| Formula | Space group | System | Method | Remark | Result |
|---|---|---|---|---|---|
| CaHf2Ni9 | C2/m | Pt substituting for Ni (site 2 of 3), 1 in 27 | PBEsol | - | N(E) within ~0.4 eV of EF 1.054 states/eV per atom; spin polarization around the Fermi energy -5.07 %; maximum atom-resolved spin moment 0.085 μB |
| HfW2MoSi7As | Amm2 | two dopants in close proximity | r2SCAN | - | N(E) within ~0.4 eV of EF 0.251 states/eV per atom |
| Ti4GaGe7 | C2 | Pb substitutional on Ge (site 1 of 5), on 1 of 28 sublattice sites | WC | - | N(E) within ~0.4 eV of EF 0.310 states/eV per atom |
| A15 Mo3Pt | Pm-3n | Fe substitutional on Pt, on 1 of 8 sublattice sites | PBEsol | - | N(E) within ~0.4 eV of EF 0.972 states/eV per atom; spin polarization around the Fermi energy -2.22 %; total magnetic moment per cell 2.837 μB; maximum atom-resolved spin moment 2.221 μB |
| VNi | Pnma | - | r2SCAN | - | N(E) within ~0.4 eV of EF 0.965 states/eV per atom |
| Co3GaAl3 | R-3m | - | HISS | - | N(E) within ~0.4 eV of EF 0.285 states/eV per atom; spin polarization around the Fermi energy -2.05 %; maximum atom-resolved spin moment 0.993 μB |
| ordered Hf0.625Zr0.375N | P2/m | - | LDA | - | N(E) within ~0.4 eV of EF 0.293 states/eV per atom |
| ordered In0.75Al0.25As | R-3m | neutral As-site vacancy (next to 3 Al and 3 In), cell size N_atoms = 32 | LDA | doubtful | N(E) within ~0.4 eV of EF 0.414 states/eV per atom |
| Ir3Zn2 | R-3m | Au substituting for Zn, 1 in 14 | PBEsol | - | N(E) within ~0.4 eV of EF 0.726 states/eV per atom |
| L12 TiPd3 | Pm-3m | Cd substituting for Pd, 1 in 24 | LDA (VWN) | - | N(E) within ~0.4 eV of EF 1.175 states/eV per atom |
| TiHfTaSe6 | P1 | - | HSE06+D3(BJ) | - | N(E) within ~0.4 eV of EF 0.303 states/eV per atom |
| copper(I) hexafluoroantimonate (CuSbF6) | Fm-3m | Sn substitutional on Sb, on 1 of 4 sublattice sites | r2SCAN | - | N(E) within ~0.4 eV of EF 0.218 states/eV per atom; spin polarization around the Fermi energy -65.84 %; total magnetic moment per cell 1.019 μB; maximum atom-resolved spin moment 0.342 μB |
| Ta2Se3Te | P-6m2 | As substituting for Se (site 3 of 3), 1 in 18 | LAK | - | N(E) within ~0.4 eV of EF 0.679 states/eV per atom |
| Ag3Cu | P-6m2 | Ni substitutional on Cu, on 1 of 9 sublattice sites | HSE06 | - | N(E) within ~0.4 eV of EF 0.251 states/eV per atom |
| Mg3TiTa3N8 | R-3m | neutral N-site vacancy (6-fold site), cell size N_atoms = 30 | PBEsol | - | N(E) within ~0.4 eV of EF 0.200 states/eV per atom |
| Cu4In3Sn | Pmm2 | neutral In antisite on the Sn site, cell size N_atoms = 32 | HSE06 | - | N(E) within ~0.4 eV of EF 0.265 states/eV per atom |
| Ti2MoPd | Fm-3m | - | mBEEF | - | N(E) within ~0.4 eV of EF 0.530 states/eV per atom |
| Ni4AgCu4Sn3 | Cm | Ga substitutional on Sn (next to 2 Ag, 6 Cu and 4 Ni), on 1 of 9 sublattice sites | r2SCAN | - | N(E) within ~0.4 eV of EF 0.473 states/eV per atom |
| YbCo3 | R-3m | - | PBEsol | doubtful | N(E) within ~0.4 eV of EF 2.455 states/eV per atom |
| 2H-niobium diselenide | P63/mmc | I substitutional on Se, on 1 of 16 sublattice sites | HISS | doubtful: the cells may differ in a second way, such as a distortion that only some of them made, so their differences needn't come from the stated change | N(E) within ~0.4 eV of EF 0.399 states/eV per atom |
| HfTiV8Si6 | C2 | - | HISS | - | N(E) within ~0.4 eV of EF 0.487 states/eV per atom |
| Hf5Ge4 | P63/mcm | neutral Hf vacancy (8-fold site), 36-atom cell | r2SCAN | - | N(E) within ~0.4 eV of EF 0.419 states/eV per atom |
| NiCu6Zn | P4/mmm | neutral interstitial C, cell size N_atoms = 32 | PBEsol | - | N(E) within ~0.4 eV of EF 0.344 states/eV per atom |
| Cu2ZnAl2 | P2/c | Mg substitutional on Zn, on 1 of 6 sublattice sites | PBEsol | - | N(E) within ~0.4 eV of EF 0.240 states/eV per atom |